Relaxed structures from a DFT study of Ge on Si's site near the interface of SiO2 on Si0.75Ge0.25(110) strained to Si

They can include metastable forms and reference structures, such as a clean host or a free molecule. Learned potentials proposed many of the starting structures, and made any amorphous part.

A periodic cell (Ge25H6O73Si127, charge -2), relaxed in r2SCAN:
231
Lattice="10.8886 0 0 0 11.5491 0 -0.1192 0.8476 31.2664" pbc="T T T"
Si 1.475 0.313 0.633
Si 7.913 2.149 0.644
Si 1.498 4.092 0.571
Si 7.95 6.06 0.642
Si 2.85 6.031 0.7
Si 1.447 7.892 0.669
Si 2.712 9.873 0.715
Si 2.885 2.193 0.782
Si 6.66 4.121 0.846
Si 8.056 9.919 0.819
Si 6.614 0.201 0.855
Si 6.697 8.02 0.855
Si 10.877 0.289 2.509
Si 9.477 2.186 2.453
Si -0.001 4.101 2.459
Si 9.479 6.009 2.47
Ge -0.003 7.937 2.579
Si 9.522 9.911 2.624
Si 4.014 6.037 2.726
Si 3.974 9.892 2.697
Si 5.334 0.233 2.786
Si 4.029 2.165 2.791
Ge 5.383 4.106 2.82
Ge 5.38 7.982 2.803
Si 1.223 0.255 4.536
Si 8.155 2.175 4.467
Si 1.27 4.15 4.492
Si 8.187 6.031 4.506
Si 6.777 0.278 4.615
Ge 2.595 2.184 4.648
Si 2.652 6.031 4.618
Si 1.281 7.922 4.614
Ge 2.627 9.883 4.639
Ge 8.171 9.888 4.61
Si 6.852 4.113 4.663
Si 6.81 7.929 4.678
Si 10.846 0.232 6.51
Ge 9.469 2.167 6.485
Ge -0.021 4.15 6.503
Si 4.082 6.036 6.5
Si 9.485 6.079 6.466
Si 5.455 0.247 6.564
Ge 4.078 2.208 6.589
Si 5.473 4.141 6.56
Si 5.428 7.962 6.576
Si 10.857 7.962 6.551
Si 4.08 9.893 6.564
Si 9.513 9.88 6.585
Ge 8.121 6.062 8.428
Ge 1.347 0.271 8.466
Si 6.796 0.263 8.485
Si 2.707 2.223 8.532
Si 8.128 2.19 8.477
Si 1.337 4.106 8.472
Si 6.777 4.101 8.486
Ge 2.72 6.049 8.473
Si 1.342 8.003 8.469
Si 6.75 8.018 8.521
Si 2.743 9.878 8.502
Si 8.154 9.898 8.503
Si 9.509 2.193 10.386
Si 0.002 4.086 10.404
Si 4.094 6.098 10.433
Ge 9.568 6.075 10.399
Si 0.037 8.029 10.432
Si 9.537 9.909 10.401
Si -0.015 11.828 10.437
Ge 5.42 11.82 10.44
Si 4.026 2.205 10.454
Ge 5.425 4.127 10.454
Si 5.44 7.996 10.477
Si 4.049 9.87 10.453
Si 8.157 2.201 12.317
Si 1.338 4.117 12.339
Si 1.371 11.814 12.35
Si 2.699 2.197 12.387
Si 6.805 4.108 12.399
Ge 2.699 6.077 12.357
Ge 8.155 6.069 12.384
Si 1.324 8.031 12.394
Si 6.755 8.003 12.424
Si 2.732 9.901 12.411
Ge 8.179 9.907 12.374
Si 6.796 11.853 12.39
Ge 9.559 2.235 14.247
Si 4.087 2.192 14.296
Si 5.458 4.091 14.32
Si 0.033 4.178 14.284
Ge 4.137 6.084 14.321
Si 9.561 6.086 14.294
Si -0.002 8.003 14.337
Ge 0.047 11.791 14.345
Si 5.445 11.842 14.316
Si 5.452 8.057 14.392
Si 4.057 9.942 14.39
Si 9.511 9.885 14.361
Si 1.48 4.126 16.134
Si 2.791 2.194 16.243
Si 6.78 4.11 16.246
Ge 8.117 6.075 16.196
Si 8.108 9.926 16.248
Si 6.781 11.842 16.243
Ge 8.236 2.209 16.267
Si 2.766 6.05 16.261
Ge 1.355 7.995 16.344
Si 1.375 11.866 16.335
Si 6.725 8.041 16.388
Si 2.753 9.953 16.385
Si 0.222 4.201 18.054
Si 9.555 5.945 18.051
Si 9.462 9.95 18.134
Si 4.123 2.217 18.181
Si 9.701 2.34 18.172
Si 5.479 4.128 18.206
Si 4.069 6.008 18.197
Si 10.724 7.969 18.23
Si 5.466 11.842 18.183
Si -0.014 11.818 18.255
Si 5.321 7.97 18.354
Si 4.038 10.001 18.39
H 3.225 2.198 19.378
O 8.681 2.768 19.407
O 8.652 5.517 19.381
O 1.081 4.351 19.481
O 6.445 11.925 19.528
O 6.421 4.121 19.576
O 3.172 5.974 19.586
O 8.589 9.954 19.557
O 0.875 11.593 19.634
O 6.117 7.69 19.805
O 3.168 10.299 19.786
Si 7.995 4.14 19.93
Si 1.949 5.345 20.42
Si 0.31 7.928 20.51
Ge 7.457 10.887 20.471
Si 1.795 10.656 20.579
O 1.059 6.561 21.006
O 1.103 9.259 21.006
H 9.888 7.945 21.188
Si 6.09 8.172 21.336
O 6.575 9.715 21.412
O 8.251 4.136 21.508
O 8.223 11.961 21.605
O 2.511 4.51 21.682
O 4.603 8.157 22.006
O 1.968 11.465 21.966
O 6.974 7.191 22.309
O 3.104 2.103 22.624
O 4.961 3.981 22.599
Si 3.363 3.694 22.75
Si 8.726 4.598 22.955
O 9.191 6.158 23.036
Si 7.727 0.849 23.079
O 6.617 2.016 23.059
Si 2.086 0.975 23.171
O 9.965 3.707 23.461
Si 8.094 7.266 23.491
Si 6.09 3.424 23.632
Si 4.429 8.313 23.607
O 0.705 1.68 23.654
O 8.405 8.862 23.661
O 7.012 11.164 23.804
O 9.016 1.287 23.927
O 7.378 4.381 23.853
O 3.188 9.259 23.983
Si 10.227 2.301 24.225
O 4.112 6.844 24.235
O 5.799 8.917 24.245
O 2.935 4.07 24.28
Si 7.21 9.701 24.41
O 2.678 11.763 24.481
H 0.358 9.194 24.816
O 0.773 10.058 24.833
Si 2.373 10.249 24.974
O 5.339 3.291 25.074
O 7.813 6.852 25.056
Si 3.882 3.803 25.576
O 10.191 2.584 25.826
Si 3.594 6.694 25.766
O 1.991 6.965 25.849
O 7.572 9.899 25.975
O 10.276 7.171 26.126
O 3.976 5.231 26.344
Si 8.796 6.488 26.295
O 9.07 4.895 26.353
O 3.239 2.675 26.519
O 2.847 10.005 26.51
H 6.679 12.243 26.487
O 4.361 7.841 26.592
Si 0.792 7.037 26.932
Si 9.467 3.456 26.983
Si 6.76 10.876 27
O 5.288 10.278 27.186
Si 4.056 9.268 27.295
O 8.124 2.798 27.617
O 8.118 7.049 27.643
O 1.351 1.309 27.793
O 0.866 5.748 27.873
O 1.005 8.302 27.896
Si 2.632 2.275 27.951
O 10.452 3.6 28.259
O 7.469 10.861 28.449
O 9.849 12.023 28.555
O 2.164 3.63 28.711
O 9.678 9.422 28.71
O 3.726 1.475 28.837
Si 0.788 4.471 28.843
O 7.355 4.947 28.895
O 3.838 8.883 28.852
Si 7.433 3.348 28.986
Si 7.401 6.545 28.999
Si 0.524 12.123 28.971
O 5.909 2.829 29.053
O 5.893 7.139 29.074
Si 0.351 9.18 29.07
O 1.103 10.615 29.121
Si 8.922 10.803 29.106
Si 4.787 2.055 29.916
Si 4.746 7.982 29.861
O 8.281 2.908 30.302
O 8.294 6.968 30.291
O 0.651 1.331 30.393
O 0.559 4.892 30.379
O 0.475 8.505 30.525
O 3.757 6.974 30.653
O 8.848 10.89 30.706
O 5.511 0.896 30.772
H 3.524 10.736 30.829
O 3.976 3.042 30.903
O 5.505 8.992 30.86
H 5.579 5.017 30.983

A periodic cell (Ge25H6O73Si127), relaxed in r2SCAN:
231
Lattice="10.8886 0 0 0 11.5491 0 -0.1192 0.8476 31.2664" pbc="T T T"
Si 1.492 4.09 0.514
Si 1.49 0.323 0.607
Si 7.934 2.163 0.624
Si 7.968 6.081 0.623
Si 2.849 6.037 0.652
Si 1.452 7.902 0.65
Si 2.722 9.881 0.699
Si 2.893 2.205 0.763
Si 6.684 4.138 0.829
Si 6.713 8.038 0.837
Si 8.07 9.94 0.791
Si 6.631 0.22 0.854
Si 9.496 2.204 2.448
Si 0.021 4.122 2.444
Si 0.007 0.306 2.499
Si 9.497 6.026 2.459
Ge 0.017 7.952 2.574
Si 9.542 9.927 2.604
Si 4.021 6.046 2.692
Si 3.989 9.906 2.687
Si 5.346 0.252 2.783
Si 4.041 2.185 2.78
Ge 5.402 4.125 2.802
Ge 5.393 7.992 2.786
Si 1.243 0.272 4.537
Si 8.163 2.195 4.46
Si 1.287 4.16 4.482
Si 8.204 6.043 4.49
Si 6.786 0.291 4.618
Ge 2.617 2.201 4.645
Si 2.671 6.047 4.594
Si 1.304 7.945 4.61
Ge 2.65 9.903 4.634
Ge 8.186 9.905 4.589
Si 6.857 4.13 4.652
Si 6.825 7.945 4.663
Si 10.857 0.246 6.505
Ge 9.471 2.17 6.475
Ge -0.014 4.15 6.492
Si 4.086 6.043 6.497
Si 9.502 6.088 6.463
Si 5.465 0.259 6.568
Ge 4.081 2.209 6.593
Si 5.476 4.145 6.554
Si -0.021 7.981 6.55
Si 5.441 7.971 6.568
Si 4.088 9.899 6.562
Si 9.515 9.891 6.571
Ge 8.135 6.062 8.426
Ge 1.353 0.268 8.469
Si 6.798 0.267 8.503
Si 2.712 2.221 8.539
Si 8.135 2.19 8.468
Si 1.343 4.106 8.481
Si 6.784 4.103 8.491
Ge 2.725 6.05 8.469
Si 1.346 7.997 8.477
Si 6.758 8.006 8.523
Si 2.748 9.876 8.504
Si 8.155 9.899 8.494
Si 9.5 2.186 10.394
Si 0.002 4.084 10.417
Si 4.088 6.085 10.426
Ge 9.558 6.062 10.403
Si 0.031 8.022 10.435
Si 9.524 9.902 10.41
Si -0.02 11.821 10.439
Si 4.024 2.203 10.478
Ge 5.431 4.125 10.46
Si 5.442 7.987 10.48
Si 4.049 9.865 10.475
Ge 5.42 11.817 10.472
Si 8.149 2.19 12.327
Ge 2.691 6.064 12.35
Si 2.702 2.185 12.417
Si 1.336 4.098 12.364
Si 6.801 4.094 12.414
Ge 8.154 6.055 12.393
Si 1.328 8.024 12.409
Si 6.761 7.994 12.438
Si 2.728 9.905 12.428
Ge 8.176 9.903 12.385
Si 1.361 11.808 12.363
Si 6.789 11.837 12.442
Si 4.079 2.171 14.339
Ge 9.537 2.213 14.257
Si 0.025 4.149 14.313
Si 5.445 4.074 14.332
Ge 4.122 6.066 14.322
Si 9.556 6.068 14.315
Si -0.005 7.988 14.356
Si 5.443 8.036 14.399
Si 4.054 9.926 14.406
Si 9.505 9.868 14.366
Ge 0.041 11.78 14.356
Si 5.448 11.828 14.394
Si 1.469 4.093 16.177
Si 2.734 6.034 16.238
Ge 8.104 6.062 16.202
Si 2.803 2.166 16.304
Ge 8.232 2.204 16.285
Si 6.765 4.1 16.262
Si 8.124 9.893 16.267
Si 6.812 11.821 16.339
Ge 1.339 7.978 16.358
Si 6.71 8.018 16.392
Si 2.743 9.933 16.398
Si 1.367 11.852 16.357
Si 0.194 4.213 18.094
Si 9.535 5.957 18.062
Si 9.682 2.341 18.196
Si 5.466 4.217 18.212
Si 4.012 6.022 18.176
Si 9.461 9.934 18.176
Si 10.727 7.962 18.253
Si -0.027 11.817 18.28
Si 3.955 2.473 18.36
Si 5.305 7.907 18.368
Si 4.032 9.897 18.411
Si 5.685 11.535 18.41
O 4.873 1.27 19.011
H 2.875 2.717 19.347
O 8.598 2.78 19.362
O 8.634 5.533 19.382
O 0.987 4.401 19.541
O 3.095 5.977 19.541
O 6.389 4.182 19.584
O 8.585 9.956 19.569
O 0.906 11.623 19.624
O 6.088 7.604 19.803
O 3.146 10.257 19.761
Si 7.965 4.162 19.939
Ge 7.203 10.865 20.203
Si 1.913 5.374 20.457
Si 0.295 7.952 20.55
Si 1.801 10.673 20.587
O 1.066 9.302 21.012
O 1.064 6.608 21.057
H 9.853 7.963 21.177
Si 6.065 8.139 21.331
O 6.551 9.674 21.335
O 7.854 12.084 21.302
O 8.26 4.125 21.5
O 2.507 4.538 21.691
O 2.024 11.494 21.946
O 4.572 8.129 21.991
O 6.95 7.171 22.309
O 3.118 2.141 22.629
O 4.953 4.053 22.616
Si 3.363 3.733 22.773
Si 7.638 0.881 22.866
Si 8.742 4.612 22.945
O 9.189 6.175 23.002
O 6.54 2.044 23.05
Si 2.11 0.999 23.169
O 10.004 3.747 23.434
O 9.034 1.308 23.549
Si 8.085 7.27 23.478
O 0.714 1.683 23.63
Si 6.081 3.463 23.636
Si 4.421 8.321 23.594
O 8.402 8.862 23.625
O 7.049 11.177 23.666
O 7.399 4.382 23.844
O 3.176 9.265 23.967
Si 10.188 2.28 24.104
O 4.123 6.859 24.245
O 5.795 8.956 24.194
O 2.929 4.096 24.301
Si 7.212 9.741 24.332
O 2.694 11.776 24.472
H 0.349 9.226 24.798
O 0.771 10.088 24.819
O 7.822 6.853 25.043
Si 2.372 10.262 24.962
O 5.348 3.341 25.085
Si 3.889 3.833 25.591
O 10.025 2.479 25.718
Si 3.609 6.715 25.777
O 2.007 6.988 25.866
O 7.56 9.973 25.898
O 10.289 7.16 26.114
O 9.08 4.877 26.312
Si 8.812 6.473 26.27
H 6.648 0.751 26.44
O 3.978 5.255 26.369
O 3.264 2.688 26.527
O 2.841 10.011 26.5
O 4.386 7.864 26.593
Si 9.444 3.415 26.908
Si 0.797 7.036 26.933
Si 6.751 10.929 26.939
O 5.289 10.316 27.159
Si 4.068 9.296 27.276
O 8.112 2.804 27.61
O 8.144 7.034 27.628
O 1.381 1.294 27.784
Si 2.651 2.273 27.949
O 0.866 5.744 27.874
O 0.992 8.291 27.918
O 10.489 3.547 28.147
O 7.474 10.909 28.387
O 9.863 12.041 28.532
O 2.168 3.617 28.722
O 9.662 9.439 28.7
Si 0.776 4.439 28.798
O 3.861 8.917 28.842
O 3.739 1.479 28.851
O 7.372 4.958 28.923
Si 7.449 3.359 28.979
Si 7.426 6.557 28.985
Si 0.534 12.125 28.953
O 5.928 2.841 29.074
O 5.924 7.163 29.075
Si 0.331 9.186 29.068
O 1.097 10.614 29.134
Si 8.915 10.832 29.062
Si 4.765 8.006 29.838
Si 4.802 2.064 29.918
O 8.31 2.916 30.296
O 0.519 4.84 30.35
O 8.32 6.986 30.284
O 0.655 1.336 30.383
O 0.437 8.53 30.541
O 3.776 6.993 30.633
O 8.827 10.928 30.669
O 5.518 0.906 30.789
H 3.551 10.744 30.829
O 4.002 3.056 30.916
O 5.511 9.01 30.861
H 5.585 5.036 30.983

A periodic cell (Ge25H6O73Si127, charge -1, net moment 1 μB), relaxed in r2SCAN:
231
Lattice="10.8886 0 0 0 11.5491 0 -0.1192 0.8476 31.2664" pbc="T T T"
Si 1.484 0.32 0.628
Si 7.923 2.155 0.638
Si 1.508 4.097 0.566
Si 7.959 6.069 0.638
Si 2.857 6.038 0.694
Si 1.455 7.898 0.665
Si 2.719 9.879 0.71
Si 2.894 2.199 0.778
Si 6.672 4.128 0.842
Si 8.065 9.928 0.813
Si 6.622 0.208 0.854
Si 6.705 8.028 0.85
Si -0.003 0.297 2.509
Si 9.487 2.195 2.454
Si 0.01 4.111 2.461
Si 9.488 6.017 2.467
Ge 0.006 7.945 2.578
Si 9.532 9.918 2.622
Si 4.023 6.043 2.722
Si 3.981 9.899 2.696
Si 5.341 0.24 2.784
Si 4.037 2.173 2.791
Ge 5.393 4.114 2.815
Ge 5.388 7.989 2.8
Si 1.232 0.262 4.54
Si 8.157 2.185 4.465
Si 1.278 4.154 4.492
Si 8.194 6.037 4.499
Si 6.781 0.283 4.616
Ge 2.604 2.191 4.648
Si 2.659 6.038 4.611
Si 1.29 7.933 4.613
Ge 2.636 9.892 4.638
Ge 8.179 9.896 4.606
Si 6.854 4.121 4.66
Si 6.818 7.938 4.675
Si 10.849 0.238 6.509
Ge 9.468 2.167 6.48
Ge -0.022 4.149 6.499
Si 4.082 6.04 6.502
Si 9.491 6.083 6.465
Si 5.457 0.252 6.561
Ge 4.078 2.208 6.589
Si 5.471 4.143 6.557
Si 5.431 7.966 6.573
Si 10.86 7.97 6.551
Si 4.082 9.896 6.563
Si 9.513 9.885 6.581
Ge 8.122 6.062 8.425
Ge 1.348 0.27 8.467
Si 6.795 0.265 8.485
Si 2.706 2.223 8.53
Si 8.128 2.19 8.47
Si 1.337 4.108 8.474
Si 6.777 4.102 8.487
Ge 2.72 6.05 8.472
Si 1.341 8 8.472
Si 6.75 8.013 8.521
Si 2.741 9.877 8.5
Si 8.151 9.898 8.498
Si 9.502 2.192 10.387
Si -0.004 4.088 10.404
Si 4.089 6.093 10.429
Ge 9.559 6.07 10.396
Si 0.029 8.025 10.43
Si 9.529 9.905 10.402
Si -0.023 11.825 10.435
Ge 5.415 11.818 10.439
Si 4.022 2.205 10.457
Ge 5.423 4.127 10.454
Si 5.436 7.993 10.476
Si 4.045 9.868 10.459
Si 8.15 2.198 12.316
Si 1.331 4.111 12.342
Si 2.693 2.194 12.387
Si 6.799 4.103 12.402
Ge 2.692 6.072 12.352
Ge 8.149 6.064 12.382
Si 1.319 8.026 12.397
Si 6.752 8 12.426
Si 2.723 9.901 12.413
Ge 8.175 9.904 12.374
Si 1.361 11.812 12.351
Si 6.791 11.846 12.39
Ge 9.544 2.228 14.247
Si 4.076 2.183 14.295
Si 5.447 4.082 14.322
Si 0.023 4.169 14.286
Ge 4.126 6.075 14.322
Si 9.549 6.078 14.3
Si -0.009 7.994 14.344
Ge 0.035 11.787 14.343
Si 5.437 11.835 14.312
Si 5.444 8.046 14.392
Si 4.051 9.933 14.387
Si 9.503 9.877 14.361
Si 1.47 4.117 16.138
Si 2.782 2.184 16.243
Ge 8.104 6.064 16.198
Si 8.098 9.917 16.246
Si 6.773 11.835 16.24
Ge 8.224 2.201 16.267
Si 6.766 4.101 16.253
Si 2.757 6.042 16.259
Ge 1.345 7.984 16.347
Si 1.366 11.857 16.333
Si 6.714 8.03 16.387
Si 2.743 9.942 16.382
Si 0.212 4.194 18.061
Si 9.543 5.939 18.054
Si 9.449 9.944 18.138
Si 4.112 2.208 18.185
Si 9.688 2.33 18.176
Si 5.467 4.12 18.218
Si 4.058 6 18.2
Si 10.712 7.963 18.231
Si 5.46 11.837 18.186
Si -0.023 11.81 18.259
Si 5.311 7.96 18.362
Si 4.034 9.995 18.39
H 3.206 2.186 19.374
O 8.666 2.762 19.402
O 8.634 5.511 19.376
O 1.072 4.339 19.483
O 6.445 11.921 19.52
O 6.41 4.113 19.583
O 3.144 5.977 19.574
O 8.574 9.949 19.554
O 0.869 11.582 19.63
O 6.114 7.684 19.805
O 3.158 10.291 19.775
Si 7.985 4.134 19.937
Si 1.938 5.337 20.425
Si 0.303 7.922 20.517
Ge 7.45 10.885 20.477
Si 1.79 10.65 20.581
O 1.04 6.549 21.006
O 1.102 9.251 21.002
H 9.874 7.947 21.18
Si 6.087 8.166 21.34
O 6.559 9.714 21.404
O 8.257 4.132 21.509
O 8.221 11.962 21.601
O 2.514 4.508 21.679
O 4.6 8.148 22.006
O 1.969 11.463 21.961
O 6.979 7.19 22.305
O 3.105 2.101 22.617
O 4.963 3.98 22.597
Si 3.365 3.691 22.751
Si 8.729 4.598 22.958
O 9.194 6.158 23.031
Si 7.729 0.85 23.079
O 6.621 2.018 23.055
Si 2.088 0.973 23.17
O 9.968 3.707 23.462
Si 8.098 7.267 23.49
O 0.707 1.679 23.649
Si 6.092 3.424 23.632
Si 4.429 8.309 23.609
O 8.406 8.863 23.656
O 7.012 11.163 23.799
O 9.02 1.286 23.924
O 7.379 4.384 23.852
O 3.189 9.257 23.981
Si 10.231 2.3 24.224
O 4.115 6.842 24.238
O 5.802 8.915 24.241
O 2.937 4.066 24.28
Si 7.211 9.701 24.408
O 2.68 11.761 24.477
H 0.358 9.194 24.835
O 0.775 10.057 24.835
Si 2.374 10.247 24.974
O 5.342 3.289 25.073
O 7.821 6.854 25.056
Si 3.886 3.803 25.577
O 10.197 2.582 25.826
Si 3.602 6.693 25.771
O 1.999 6.968 25.856
O 7.573 9.9 25.973
O 10.285 7.176 26.128
O 3.981 5.23 26.346
Si 8.806 6.491 26.293
O 9.08 4.898 26.352
O 3.245 2.677 26.523
O 2.851 10.004 26.509
H 6.684 12.247 26.483
O 4.37 7.841 26.596
Si 0.8 7.041 26.936
Si 9.475 3.458 26.98
Si 6.763 10.881 26.996
O 5.291 10.283 27.189
Si 4.062 9.271 27.293
O 8.131 2.804 27.617
O 8.129 7.052 27.643
O 1.358 1.312 27.799
O 0.87 5.755 27.883
O 1.011 8.306 27.903
Si 2.637 2.28 27.955
O 10.459 3.601 28.259
O 7.472 10.867 28.448
O 9.854 12.029 28.554
O 2.169 3.633 28.72
O 9.681 9.427 28.712
O 3.73 1.482 28.846
Si 0.792 4.473 28.843
O 7.366 4.952 28.908
O 3.844 8.888 28.853
Si 7.443 3.353 28.984
Si 7.414 6.551 28.998
Si 0.527 12.128 28.972
O 5.92 2.834 29.059
O 5.907 7.147 29.081
Si 0.354 9.185 29.072
O 1.105 10.62 29.133
Si 8.926 10.809 29.101
Si 4.796 2.062 29.917
Si 4.755 7.989 29.858
O 8.292 2.911 30.303
O 8.307 6.974 30.293
O 0.65 1.336 30.398
O 0.56 4.891 30.384
O 0.473 8.513 30.532
O 3.771 6.98 30.656
O 8.854 10.899 30.705
O 5.517 0.902 30.778
H 3.539 10.742 30.832
O 3.992 3.05 30.912
O 5.509 9.001 30.864
H 5.585 5.025 30.984

A periodic cell (Ge25H6O73Si127), relaxed in r2SCAN:
231
Lattice="10.8886 0 0 0 11.5491 0 -0.1192 0.8476 31.2664" pbc="T T T"
Si 1.498 4.1 0.527
Si 1.488 0.327 0.61
Si 7.931 2.166 0.63
Si 7.968 6.084 0.626
Si 2.854 6.044 0.664
Si 1.454 7.906 0.654
Si 2.723 9.886 0.699
Si 2.891 2.209 0.769
Si 6.684 4.141 0.834
Si 6.715 8.041 0.84
Si 8.072 9.944 0.797
Si 6.63 0.221 0.854
Si 9.5 2.208 2.445
Si 0.023 4.127 2.448
Si 0.01 0.31 2.501
Si 9.499 6.03 2.459
Ge 0.02 7.955 2.576
Si 9.548 9.93 2.605
Si 4.028 6.052 2.698
Si 3.992 9.909 2.686
Si 5.345 0.255 2.778
Si 4.043 2.189 2.784
Ge 5.404 4.128 2.806
Ge 5.398 7.998 2.789
Si 1.251 0.276 4.535
Si 8.169 2.199 4.453
Si 1.294 4.165 4.481
Si 8.209 6.047 4.49
Si 6.792 0.295 4.603
Ge 2.622 2.206 4.648
Si 2.678 6.051 4.595
Si 1.31 7.947 4.608
Ge 2.654 9.905 4.632
Ge 8.193 9.909 4.585
Si 6.863 4.133 4.653
Si 6.833 7.951 4.663
Si -0.021 0.25 6.502
Si 5.47 0.262 6.545
Ge 9.483 2.174 6.462
Ge -0.005 4.156 6.488
Si 4.096 6.047 6.495
Si 9.51 6.091 6.461
Si -0.012 7.982 6.546
Ge 4.089 2.213 6.594
Si 5.484 4.148 6.554
Si 5.448 7.976 6.565
Si 4.095 9.902 6.559
Si 9.528 9.894 6.559
Si 8.148 2.193 8.448
Ge 8.143 6.065 8.423
Ge 1.364 0.272 8.467
Si 6.812 0.27 8.463
Si 2.72 2.226 8.541
Si 1.354 4.113 8.473
Si 6.797 4.104 8.489
Ge 2.74 6.054 8.467
Si 1.356 7.997 8.472
Si 6.772 8.011 8.514
Si 2.756 9.877 8.502
Si 8.168 9.903 8.473
Si 9.514 2.195 10.37
Si 0.014 4.093 10.406
Si 4.116 6.089 10.414
Ge 9.562 6.065 10.402
Si 0.043 8.019 10.428
Si 9.54 9.901 10.384
Si -0.01 11.825 10.435
Ge 5.428 11.82 10.412
Si 4.036 2.208 10.48
Ge 5.448 4.125 10.46
Si 5.462 7.992 10.472
Si 4.062 9.865 10.471
Si 8.162 2.203 12.295
Si 1.365 4.12 12.34
Ge 2.729 6.069 12.337
Ge 8.189 9.898 12.347
Si 6.809 11.84 12.35
Si 2.71 2.196 12.424
Si 6.799 4.096 12.428
Ge 8.161 6.052 12.398
Si 1.353 8.011 12.395
Si 6.768 7.993 12.439
Si 2.74 9.904 12.43
Si 1.382 11.812 12.354
Ge 9.607 2.246 14.179
Si 0.077 4.172 14.292
Ge 4.11 6.07 14.347
Si 9.553 6.059 14.33
Si 0.025 7.962 14.341
Si 9.566 9.848 14.291
Ge 0.065 11.787 14.343
Si 5.453 11.837 14.26
Si 4.074 2.169 14.36
Si 5.439 4.074 14.358
Si 5.439 8.035 14.4
Si 4.058 9.931 14.415
Si 6.971 11.843 16.032
Si 8.165 9.867 16.137
Ge 8.31 2.241 16.181
Si 1.485 4.083 16.192
Ge 8.072 6.054 16.217
Si 6.754 4.065 16.296
Si 2.727 6.04 16.283
Si 2.809 2.138 16.362
Ge 1.306 7.99 16.393
Si 6.702 8.035 16.389
Si 2.732 9.935 16.422
Si 1.345 11.841 16.378
O 6.152 11.886 17.438
Si 0.187 4.228 18.094
Si 9.513 5.97 18.07
Si 9.307 10.014 18.147
Si 9.674 2.353 18.162
Si 4.034 5.977 18.217
Si 5.449 4.094 18.288
Si 10.619 8.031 18.27
Si 10.804 11.816 18.29
Si 5.296 7.93 18.389
Si 4.005 2.244 18.456
Si 3.888 9.877 18.532
Si 5.224 11.775 18.753
O 8.547 2.765 19.3
O 8.607 5.517 19.38
O 8.22 10.148 19.369
H 2.979 2.467 19.512
O 1.011 4.398 19.528
O 3.112 5.981 19.583
O 6.374 4.154 19.66
O 0.808 11.595 19.66
O 6.088 7.638 19.821
O 2.883 9.992 19.843
Si 7.966 4.138 19.944
Ge 6.981 11.004 20.313
Si 1.898 5.389 20.463
Si 0.156 7.927 20.561
Si 1.609 10.6 20.659
O 1.023 6.625 21.027
H 9.685 7.804 21.115
O 0.752 9.323 21.153
Si 6.05 8.151 21.354
O 6.516 9.691 21.403
O 7.873 12.085 21.388
O 8.341 4.073 21.49
O 2.458 4.558 21.72
O 4.555 8.112 22.009
O 1.953 11.461 21.97
O 6.941 7.173 22.316
O 3.058 2.13 22.604
O 4.908 4.027 22.613
Si 3.316 3.721 22.777
Si 7.622 0.886 22.944
Si 8.741 4.603 22.946
O 9.178 6.169 23.004
O 6.502 2.033 23.089
Si 2.067 0.984 23.177
O 9.99 3.754 23.493
Si 8.074 7.263 23.486
O 8.998 1.324 23.649
Si 6.048 3.469 23.638
Si 4.407 8.31 23.611
O 8.389 8.855 23.644
O 0.683 1.672 23.655
O 7.026 11.175 23.729
O 7.366 4.394 23.799
O 3.165 9.259 23.982
Si 10.178 2.287 24.16
O 5.782 8.939 24.215
O 2.899 4.068 24.313
O 4.107 6.848 24.26
Si 7.198 9.724 24.363
O 2.683 11.774 24.473
H 0.34 9.227 24.778
O 0.759 10.088 24.835
O 7.808 6.837 25.048
Si 2.361 10.261 24.973
O 5.335 3.375 25.097
Si 3.866 3.833 25.604
O 10.054 2.486 25.773
Si 3.585 6.717 25.79
O 1.985 7.001 25.862
O 7.551 9.939 25.93
O 10.273 7.16 26.118
O 9.067 4.875 26.329
Si 8.798 6.47 26.278
H 6.661 0.734 26.449
O 3.934 5.254 26.384
O 3.263 2.679 26.541
O 2.831 10.019 26.511
O 4.364 7.864 26.606
Si 9.44 3.423 26.943
Si 0.781 7.04 26.935
Si 6.746 10.914 26.958
O 5.277 10.317 27.169
Si 4.054 9.299 27.288
O 8.102 2.803 27.621
O 8.132 7.037 27.632
O 1.368 1.299 27.791
O 0.862 5.742 27.869
O 0.982 8.291 27.923
Si 2.64 2.272 27.961
O 10.468 3.564 28.192
O 7.462 10.9 28.41
O 9.853 12.04 28.535
O 2.159 3.62 28.729
O 9.655 9.437 28.71
Si 0.774 4.452 28.813
O 3.724 1.476 28.866
O 7.357 4.961 28.926
O 3.85 8.922 28.855
Si 7.434 3.362 28.986
Si 7.417 6.559 28.991
Si 0.523 12.126 28.959
O 5.912 2.844 29.072
O 5.917 7.17 29.078
Si 0.324 9.187 29.075
O 1.088 10.616 29.138
Si 8.909 10.83 29.073
Si 4.761 8.012 29.846
Si 4.794 2.064 29.923
O 8.296 2.919 30.3
O 8.316 6.985 30.286
O 0.646 1.337 30.389
O 0.529 4.866 30.361
O 0.437 8.53 30.547
O 3.777 6.996 30.641
O 8.834 10.931 30.679
O 5.52 0.908 30.788
H 3.55 10.749 30.828
O 4.001 3.059 30.923
O 5.51 9.015 30.867
H 5.585 5.039 30.988
